Computed values

formula  symmetry  theory  remark  highest-frequency Γ mode without LO–TO splitting [cm-1]
MnAs2O6  P-31m  GGA-PBE  without LO-TO splitting  677
HfZrCN  P3m1  PET-OMAD-S (machine-learned potential)  without LO-TO splitting  631